Relaxed structures from a DFT study of Ge on Mo's site at the ⟨100⟩ edge dislocation in Mo (Im-3m)

They can include metastable forms and reference structures, such as a clean host or a free molecule. Learned potentials proposed many of the starting structures, and made any amorphous part.

The defect in the dipole's cell (GeMo587), relaxed in PBEsol with the first 380 atoms held:
588
Lattice="33.1361 0 0 0.0801 30.9729 2.2131 0 0 8.8525" pbc="T T T"
Mo 2.434 0.115 2.214
Mo 15.677 0.063 2.215
Mo 5.752 0.269 2.214
Mo 12.323 0.321 2.215
Mo 9.05 0.395 2.215
Mo 23.997 1.814 2.214
Mo 20.755 1.873 2.214
Mo 27.247 1.895 2.215
Mo 30.522 2.029 2.214
Mo 17.471 2.063 2.214
Mo 0.67 2.172 2.214
Mo 3.99 2.324 2.214
Mo 14.122 2.3 2.215
Mo 7.349 2.524 2.214
Mo 10.694 2.629 2.215
Mo 22.416 4.029 2.215
Mo 25.617 4.036 2.215
Mo 19.206 4.133 2.215
Mo 28.83 4.128 2.214
Mo 15.973 4.303 2.215
Mo 32.056 4.253 2.214
Mo 2.166 4.386 2.214
Mo 5.458 4.538 2.214
Mo 12.685 4.525 2.216
Mo 8.857 4.796 2.215
Mo 24.039 6.228 2.215
Mo 20.884 6.273 2.215
Mo 27.196 6.273 2.215
Mo 17.724 6.394 2.215
Mo 30.359 6.372 2.214
Mo 0.39 6.494 2.215
Mo 3.573 6.622 2.215
Mo 11.289 6.626 2.218
Mo 14.548 6.554 2.215
Mo 6.757 6.777 2.215
Mo 19.416 8.543 2.215
Mo 22.511 8.459 2.215
Mo 25.614 8.457 2.215
Mo 28.721 8.528 2.214
Mo 31.82 8.642 2.214
Mo 16.344 8.687 2.215
Mo 1.76 8.773 2.214
Mo 13.34 8.846 2.216
Mo 4.787 8.926 2.214
Mo 7.712 9.121 2.216
Mo 10.466 9.086 2.216
Mo 21.018 10.728 2.215
Mo 24.078 10.677 2.214
Mo 27.144 10.715 2.214
Mo 30.202 10.817 2.214
Mo 17.98 10.856 2.215
Mo 0.104 10.951 2.214
Mo 14.979 11.032 2.215
Mo 3.113 11.105 2.214
Mo 12.019 11.245 2.215
Mo 6.087 11.284 2.215
Mo 9.059 11.44 2.216
Mo 31.664 13.139 2.214
Mo 16.539 13.212 2.215
Mo 1.531 13.295 2.214
Mo 13.554 13.409 2.215
Mo 4.524 13.46 2.214
Mo 7.526 13.598 2.215
Mo 10.556 13.59 2.215
Mo 33.128 15.487 2.214
Mo 2.993 15.645 2.214
Mo 6.005 15.781 2.215
Mo 9.036 15.83 2.215
Mo 12.066 15.757 2.214
Mo 1.456 17.835 2.215
Mo 13.58 17.935 2.214
Mo 4.477 17.969 2.215
Mo 10.555 18.044 2.214
Mo 7.514 18.054 2.215
Mo 2.918 20.157 2.215
Mo 12.102 20.246 2.214
Mo 5.977 20.26 2.215
Mo 9.043 20.297 2.214
Mo 4.4 22.446 2.214
Mo 7.506 22.517 2.214
Mo 10.61 22.515 2.213
Mo 2.761 24.602 2.214
Mo 5.925 24.702 2.214
Mo 9.081 24.747 2.214
Mo 12.236 24.702 2.214
Mo 1.064 26.721 2.214
Mo 4.29 26.847 2.214
Mo 13.915 26.841 2.214
Mo 7.504 26.938 2.214
Mo 10.705 26.945 2.214
Mo 32.45 28.802 2.214
Mo 2.599 28.945 2.214
Mo 15.65 28.911 2.214
Mo 5.874 29.08 2.214
Mo 12.366 29.101 2.214
Mo 9.124 29.161 2.214
Mo 17.444 30.911 2.214
Mo 30.687 30.859 2.214
Mo 0.778 0.038 4.427
Mo 4.091 0.192 4.427
Mo 13.983 0.196 4.428
Mo 7.407 0.346 4.428
Mo 10.68 0.395 4.428
Mo 22.375 1.824 4.427
Mo 25.617 1.842 4.427
Mo 19.115 1.961 4.427
Mo 28.881 1.958 4.428
Mo 32.161 2.1 4.427
Mo 2.322 2.247 4.427
Mo 15.801 2.174 4.428
Mo 5.661 2.414 4.427
Mo 12.339 2.514 4.428
Mo 9 2.595 4.428
Mo 24.013 4.018 4.428
Mo 20.811 4.069 4.428
Mo 27.222 4.077 4.428
Mo 17.583 4.215 4.428
Mo 30.44 4.188 4.428
Mo 0.538 4.319 4.428
Mo 14.342 4.405 4.428
Mo 3.791 4.456 4.427
Mo 7.144 4.661 4.428
Mo 10.455 4.899 4.429
Mo 22.459 6.238 4.428
Mo 25.615 6.241 4.428
Mo 19.301 6.326 4.428
Mo 28.774 6.317 4.427
Mo 31.938 6.432 4.428
Mo 16.128 6.475 4.428
Mo 1.97 6.557 4.427
Mo 12.932 6.615 4.43
Mo 5.148 6.69 4.428
Mo 8.415 6.878 4.427
Mo 24.06 8.447 4.428
Mo 20.96 8.493 4.428
Mo 27.167 8.486 4.428
Mo 17.872 8.609 4.428
Mo 30.271 8.582 4.427
Mo 0.225 8.705 4.427
Mo 3.281 8.844 4.428
Mo 14.824 8.769 4.429
Mo 11.86 8.926 4.429
Mo 6.259 9.002 4.428
Mo 9.098 9.301 4.43
Mo 22.546 10.692 4.428
Mo 25.611 10.685 4.427
Mo 19.496 10.786 4.428
Mo 28.675 10.76 4.427
Mo 16.474 10.94 4.428
Mo 31.725 10.88 4.427
Mo 1.613 11.026 4.427
Mo 13.495 11.123 4.428
Mo 4.602 11.191 4.428
Mo 7.555 11.398 4.428
Mo 10.557 11.389 4.429
Mo 0.031 13.216 4.427
Mo 15.046 13.31 4.428
Mo 3.028 13.378 4.427
Mo 6.022 13.54 4.428
Mo 12.062 13.508 4.428
Mo 9.043 13.622 4.428
Mo 1.492 15.567 4.427
Mo 4.498 15.715 4.428
Mo 13.567 15.676 4.427
Mo 7.518 15.821 4.428
Mo 10.553 15.811 4.428
Mo 2.965 17.906 4.428
Mo 5.994 18.022 4.428
Mo 12.071 18.002 4.427
Mo 9.035 18.062 4.428
Mo 4.446 20.214 4.428
Mo 7.51 20.289 4.427
Mo 10.575 20.283 4.427
Mo 2.85 22.392 4.428
Mo 5.954 22.488 4.427
Mo 9.06 22.527 4.427
Mo 12.161 22.481 4.427
Mo 4.346 24.657 4.427
Mo 7.506 24.734 4.427
Mo 10.661 24.736 4.427
Mo 2.68 26.786 4.427
Mo 5.898 26.898 4.427
Mo 12.31 26.905 4.427
Mo 9.107 26.956 4.427
Mo 0.96 28.874 4.427
Mo 4.24 29.016 4.427
Mo 14.005 29.014 4.428
Mo 7.503 29.132 4.427
Mo 10.745 29.151 4.428
Mo 32.342 30.936 4.427
Mo 2.434 0.115 6.641
Mo 15.677 0.063 6.641
Mo 5.753 0.269 6.64
Mo 12.323 0.321 6.641
Mo 9.05 0.395 6.641
Mo 23.997 1.814 6.641
Mo 20.755 1.873 6.64
Mo 27.247 1.895 6.641
Mo 30.522 2.029 6.641
Mo 17.471 2.063 6.641
Mo 0.67 2.172 6.641
Mo 3.99 2.324 6.64
Mo 14.122 2.3 6.641
Mo 7.349 2.524 6.641
Mo 10.694 2.629 6.641
Mo 22.416 4.029 6.641
Mo 25.617 4.036 6.641
Mo 19.206 4.133 6.641
Mo 28.83 4.128 6.641
Mo 15.973 4.303 6.641
Mo 32.056 4.253 6.641
Mo 2.166 4.386 6.641
Mo 5.458 4.538 6.64
Mo 12.685 4.525 6.642
Mo 8.857 4.797 6.641
Mo 24.039 6.228 6.641
Mo 20.884 6.273 6.641
Mo 27.196 6.273 6.641
Mo 17.724 6.394 6.641
Mo 30.359 6.372 6.64
Mo 0.39 6.494 6.641
Mo 3.573 6.622 6.641
Mo 11.289 6.626 6.643
Mo 14.548 6.554 6.642
Mo 6.757 6.777 6.641
Mo 19.416 8.543 6.641
Mo 22.511 8.459 6.641
Mo 25.614 8.457 6.641
Mo 28.721 8.528 6.641
Mo 31.82 8.642 6.64
Mo 16.344 8.687 6.642
Mo 1.76 8.773 6.64
Mo 13.34 8.846 6.643
Mo 4.787 8.926 6.641
Mo 7.712 9.121 6.642
Mo 10.466 9.086 6.643
Mo 21.018 10.728 6.641
Mo 24.078 10.677 6.641
Mo 27.144 10.715 6.64
Mo 30.202 10.817 6.64
Mo 17.98 10.856 6.641
Mo 0.104 10.951 6.64
Mo 14.979 11.032 6.641
Mo 3.113 11.105 6.64
Mo 12.019 11.245 6.641
Mo 6.087 11.284 6.641
Mo 9.059 11.44 6.642
Mo 31.664 13.139 6.64
Mo 16.539 13.212 6.641
Mo 1.531 13.295 6.64
Mo 13.554 13.409 6.641
Mo 4.524 13.46 6.64
Mo 7.526 13.598 6.641
Mo 10.556 13.59 6.641
Mo 33.128 15.487 6.64
Mo 2.993 15.645 6.641
Mo 6.005 15.781 6.641
Mo 9.036 15.83 6.641
Mo 12.066 15.757 6.641
Mo 1.456 17.835 6.641
Mo 13.58 17.935 6.64
Mo 4.477 17.969 6.641
Mo 10.555 18.044 6.64
Mo 7.514 18.054 6.641
Mo 2.918 20.157 6.641
Mo 12.102 20.246 6.64
Mo 5.977 20.26 6.641
Mo 9.043 20.297 6.64
Mo 4.4 22.446 6.641
Mo 7.506 22.517 6.64
Mo 10.61 22.515 6.64
Mo 2.761 24.602 6.641
Mo 5.925 24.702 6.64
Mo 9.081 24.747 6.64
Mo 12.236 24.702 6.64
Mo 1.064 26.721 6.64
Mo 4.29 26.847 6.64
Mo 13.915 26.841 6.64
Mo 7.504 26.938 6.64
Mo 10.705 26.945 6.64
Mo 32.45 28.802 6.641
Mo 2.599 28.945 6.64
Mo 15.65 28.911 6.64
Mo 5.874 29.08 6.64
Mo 12.366 29.101 6.641
Mo 9.124 29.161 6.64
Mo 17.444 30.911 6.64
Mo 30.687 30.859 6.641
Mo 0.778 0.038 8.854
Mo 4.091 0.192 8.854
Mo 13.983 0.196 8.854
Mo 7.407 0.346 8.854
Mo 10.68 0.395 8.855
Mo 22.375 1.824 8.854
Mo 25.617 1.842 8.854
Mo 19.115 1.961 8.854
Mo 28.881 1.958 8.855
Mo 32.161 2.1 8.854
Mo 2.322 2.247 8.854
Mo 15.801 2.174 8.855
Mo 5.661 2.414 8.854
Mo 12.339 2.514 8.855
Mo 9 2.595 8.855
Mo 24.013 4.018 8.855
Mo 20.811 4.069 8.854
Mo 27.222 4.077 8.854
Mo 17.583 4.215 8.854
Mo 30.44 4.188 8.854
Mo 0.538 4.319 8.854
Mo 14.341 4.405 8.855
Mo 3.791 4.456 8.854
Mo 7.144 4.661 8.855
Mo 10.456 4.897 8.856
Mo 22.459 6.238 8.855
Mo 25.615 6.241 8.855
Mo 19.301 6.326 8.855
Mo 28.774 6.317 8.854
Mo 31.938 6.432 8.855
Mo 16.128 6.475 8.855
Mo 1.97 6.557 8.854
Mo 12.932 6.615 8.857
Mo 5.148 6.69 8.855
Mo 8.415 6.878 8.854
Mo 24.06 8.447 8.855
Mo 20.96 8.493 8.855
Mo 27.167 8.486 8.854
Mo 17.872 8.609 8.855
Mo 30.271 8.582 8.854
Mo 0.225 8.705 8.854
Mo 3.281 8.844 8.854
Mo 14.824 8.769 8.856
Mo 11.86 8.926 8.856
Mo 6.259 9.002 8.855
Mo 9.098 9.301 8.856
Mo 22.546 10.692 8.854
Mo 25.611 10.685 8.854
Mo 19.496 10.786 8.855
Mo 28.675 10.76 8.854
Mo 16.474 10.94 8.855
Mo 31.725 10.88 8.854
Mo 1.613 11.026 8.854
Mo 13.495 11.123 8.855
Mo 4.602 11.192 8.854
Mo 7.555 11.398 8.854
Mo 10.557 11.389 8.855
Mo 0.031 13.216 8.854
Mo 15.046 13.31 8.855
Mo 3.028 13.378 8.854
Mo 6.022 13.54 8.855
Mo 12.062 13.508 8.855
Mo 9.043 13.622 8.855
Mo 1.492 15.567 8.854
Mo 4.498 15.715 8.855
Mo 13.567 15.676 8.854
Mo 7.518 15.821 8.855
Mo 10.553 15.811 8.854
Mo 2.965 17.906 8.854
Mo 5.994 18.022 8.855
Mo 12.071 18.002 8.854
Mo 9.035 18.062 8.854
Mo 4.446 20.214 8.854
Mo 7.51 20.289 8.854
Mo 10.575 20.283 8.854
Mo 2.85 22.392 8.854
Mo 5.954 22.488 8.854
Mo 9.06 22.527 8.854
Mo 12.161 22.481 8.854
Mo 4.346 24.657 8.854
Mo 7.506 24.734 8.854
Mo 10.661 24.736 8.853
Mo 2.68 26.786 8.854
Mo 5.898 26.898 8.854
Mo 12.31 26.905 8.854
Mo 9.107 26.956 8.854
Mo 0.96 28.874 8.854
Mo 4.24 29.016 8.854
Mo 14.005 29.014 8.854
Mo 7.503 29.132 8.854
Mo 10.745 29.151 8.854
Mo 32.342 30.936 8.854
Mo 22.565 12.929 2.214
Mo 25.607 12.919 2.214
Mo 19.539 13.039 2.216
Mo 28.644 13.003 2.215
Mo 24.083 15.141 2.215
Mo 21.054 15.221 2.212
Mo 27.116 15.193 2.211
Mo 30.128 15.33 2.214
Mo 18.055 15.396 2.214
Mo 15.067 15.586 2.214
Mo 22.563 17.38 2.214
Mo 25.594 17.365 2.216
Mo 28.594 17.514 2.213
Mo 19.571 17.575 2.212
Mo 31.587 17.68 2.214
Mo 16.586 17.768 2.214
Mo 24.064 19.526 2.21
Mo 21.115 19.743 2.219
Mo 27.034 19.686 2.222
Mo 30.001 19.875 2.212
Mo 18.155 19.953 2.21
Mo 33.013 20.024 2.215
Mo 15.148 20.121 2.214
Mo 25.396 21.825 2.22
Mo 22.702 21.905 2.204
Mo 28.313 22.05 2.202
Mo 19.821 22.136 2.2
Mo 31.351 22.201 2.211
Mo 1.298 22.332 2.214
Mo 16.793 22.288 2.21
Mo 13.71 22.43 2.213
Mo 26.343 24.195 2.22
Mo 29.536 24.349 2.212
Mo 18.58 24.421 2.214
Mo 21.848 24.368 2.215
Mo 32.725 24.478 2.215
Mo 15.401 24.577 2.214
Mo 24.282 26.179 2.217
Mo 27.653 26.429 2.212
Mo 20.424 26.455 2.21
Mo 30.951 26.585 2.213
Mo 17.146 26.668 2.213
Mo 22.425 28.339 2.209
Mo 25.773 28.452 2.212
Mo 29.13 28.649 2.216
Mo 18.993 28.676 2.213
Mo 24.069 30.578 2.214
Mo 20.796 30.653 2.214
Mo 27.368 30.706 2.216
Mo 24.085 12.911 4.427
Mo 21.049 12.974 4.428
Mo 27.127 12.953 4.427
Mo 18.036 13.12 4.428
Mo 30.157 13.068 4.427
Mo 22.567 15.164 4.427
Mo 25.601 15.151 4.427
Mo 19.553 15.303 4.427
Mo 28.623 15.257 4.427
Mo 31.628 15.408 4.428
Mo 16.562 15.491 4.427
Mo 24.077 17.364 4.427
Mo 27.098 17.432 4.427
Mo 21.061 17.473 4.427
Mo 30.09 17.6 4.428
Mo 18.081 17.674 4.427
Mo 33.088 17.76 4.428
Mo 15.088 17.859 4.427
Mo 22.564 19.585 4.426
Mo 25.57 19.567 4.428
Mo 28.516 19.788 4.428
Mo 19.639 19.867 4.426
Mo 16.656 20.038 4.427
Mo 31.505 19.95 4.428
Mo 1.395 20.094 4.428
Mo 13.628 20.19 4.427
Mo 24.03 21.652 4.426
Mo 26.859 21.977 4.427
Mo 21.278 22.061 4.425
Mo 29.826 22.132 4.428
Mo 18.315 22.209 4.425
Mo 32.887 22.269 4.428
Mo 15.259 22.364 4.427
Mo 24.691 24.096 4.428
Mo 27.961 24.283 4.428
Mo 20.195 24.368 4.424
Mo 31.143 24.415 4.428
Mo 1.18 24.541 4.427
Mo 16.998 24.496 4.427
Mo 13.822 24.646 4.427
Mo 22.674 26.073 4.426
Mo 25.967 26.317 4.427
Mo 29.324 26.516 4.428
Mo 18.773 26.572 4.426
Mo 32.58 26.653 4.427
Mo 15.537 26.758 4.427
Mo 24.12 28.384 4.427
Mo 20.779 28.459 4.426
Mo 27.459 28.557 4.428
Mo 30.797 28.726 4.428
Mo 17.316 28.8 4.427
Mo 22.439 30.576 4.427
Mo 25.714 30.629 4.427
Mo 19.137 30.779 4.427
Mo 29.029 30.781 4.428
Mo 22.565 12.93 6.64
Mo 25.607 12.919 6.64
Mo 19.539 13.039 6.64
Mo 28.644 13.003 6.638
Mo 24.083 15.141 6.639
Mo 21.054 15.221 6.642
Mo 27.116 15.192 6.642
Mo 30.128 15.331 6.641
Mo 18.055 15.396 6.64
Mo 15.067 15.586 6.64
Mo 22.563 17.38 6.639
Mo 25.594 17.365 6.639
Mo 28.594 17.514 6.643
Mo 19.571 17.575 6.642
Mo 31.587 17.681 6.641
Mo 16.586 17.769 6.64
Mo 24.064 19.526 6.643
Mo 21.115 19.743 6.634
Mo 27.034 19.685 6.633
Mo 30.001 19.874 6.645
Mo 18.154 19.953 6.643
Mo 33.013 20.024 6.641
Mo 15.148 20.121 6.64
Mo 25.397 21.825 6.635
Mo 22.702 21.905 6.645
Mo 19.821 22.137 6.65
Mo 31.351 22.201 6.645
Mo 1.298 22.332 6.641
Mo 16.793 22.288 6.642
Mo 13.71 22.43 6.641
Mo 26.343 24.195 6.634
Mo 29.535 24.349 6.643
Mo 18.579 24.421 6.638
Mo 21.847 24.369 6.632
Mo 32.725 24.478 6.64
Mo 15.401 24.577 6.639
Mo 24.282 26.179 6.637
Mo 27.653 26.429 6.643
Mo 20.423 26.455 6.641
Mo 30.952 26.585 6.642
Mo 17.146 26.669 6.641
Mo 22.425 28.338 6.645
Mo 25.774 28.453 6.643
Mo 29.13 28.648 6.64
Mo 18.992 28.676 6.64
Mo 24.07 30.579 6.64
Mo 20.796 30.653 6.639
Mo 27.368 30.706 6.64
Mo 28.313 22.049 6.654
Mo 24.085 12.913 8.853
Mo 21.048 12.973 8.854
Mo 27.127 12.951 8.853
Mo 18.036 13.123 8.854
Mo 30.156 13.069 8.853
Mo 25.604 15.148 8.853
Mo 22.565 15.16 8.853
Mo 19.549 15.296 8.854
Mo 28.627 15.252 8.853
Mo 31.631 15.407 8.854
Mo 16.559 15.491 8.854
Mo 24.076 17.336 8.853
Mo 27.098 17.425 8.853
Mo 21.06 17.462 8.853
Mo 30.087 17.6 8.854
Mo 18.082 17.673 8.853
Mo 33.086 17.761 8.854
Mo 15.089 17.86 8.853
Mo 22.571 19.572 8.853
Mo 25.555 19.554 8.854
Mo 28.506 19.781 8.854
Mo 19.653 19.87 8.852
Mo 16.664 20.04 8.853
Mo 31.499 19.951 8.854
Mo 1.393 20.094 8.854
Mo 13.631 20.189 8.853
Ge 24.04 21.67 8.852
Mo 26.77 21.974 8.854
Mo 21.368 22.084 8.852
Mo 29.8 22.13 8.854
Mo 18.342 22.214 8.852
Mo 32.883 22.269 8.854
Mo 15.262 22.364 8.853
Mo 24.665 24.109 8.855
Mo 27.96 24.278 8.853
Mo 20.195 24.365 8.851
Mo 31.141 24.414 8.854
Mo 1.18 24.541 8.853
Mo 16.996 24.497 8.853
Mo 13.822 24.646 8.853
Mo 22.676 26.039 8.852
Mo 25.963 26.306 8.854
Mo 29.315 26.514 8.854
Mo 18.771 26.571 8.852
Mo 32.578 26.651 8.854
Mo 15.537 26.757 8.853
Mo 24.119 28.381 8.853
Mo 20.776 28.462 8.852
Mo 27.465 28.56 8.854
Mo 30.8 28.726 8.854
Mo 17.316 28.801 8.853
Mo 22.439 30.577 8.853
Mo 25.714 30.629 8.854
Mo 19.138 30.779 8.853
Mo 29.026 30.779 8.854
